Calculated properties

We ran r2SCAN on the Co-Pt compound Co₇Pt₃ [C2/m] and found that its mean Bader charge (Co) is 0.36 e and its mean Bader charge (Pt) is -0.84 e.
When the Y-Zr-Cu compound YZrCu [Cmcm] is calculated with r2SCAN, the nearest neighbours (Cu–Cu) is 2.66 Å, the nearest neighbours (Y–Cu) is 2.93 Å and the nearest neighbours (Zr–Cu) is 2.98 Å.
We ran r2SCAN on Gd(SO3)F [P21/m] and found that its nearest neighbours (S–O) is 1.50 Å and its nearest neighbours (Gd–F) is 2.22 Å.
When Na₆SnCl₈ (sodium tin chloride) [Fm3̄m] is calculated with r2SCAN+rVV10, the mean electron mass is 0.85 m_e.
We ran r2SCAN on Ca₃Cl₂GeO₄ [Pnma] and found that its electrons per atom (filled shells, Cl 3p) is 5.8 and its band centre from the valence band top (filled shells, Cl 3p) is -1.50 eV.
When KHgCdF6 [P312] is calculated with r2SCAN, the site moments (Hg) is 0.28 μB and the site moments (F) is 0.12 μB.
When the La-Ir-Cu compound La₄Ir₂Cu [C2/m] is calculated with r2SCAN, the elastic constant (C44) is 24.1 GPa, the elastic constant (C55) is 17.4 GPa, the elastic constant (C66) is 14.0 GPa, the elastic constant (C15) is 0.7 GPa, the elastic constant (C25) is -1.5 GPa and the elastic constant (C35) is -1.3 GPa.
When the V-Cr-Pt compound VCrPt₂ [Cmmm] is calculated with r2SCAN, the nearest neighbours (Cr–Pt) is 2.72 Å and the nearest neighbours (V–Pt) is 2.72 Å.